Simulation summary

r2SCAN+rVV10 predicts that Ca<sub>6</sub>SiGeO<sub>2</sub> (space group Fm-3m, #225) (remark: doubtful: the cell and its end members may not have kept one structure) has an energy of mixing from Ca3GeO and Ca3SiO in the Pm-3m structure of 0.006 meV/atom.